First-principles data

SrMg2Pt (Cmcm) by r2SCAN+SOC → computed electronic band gap 0.00 eV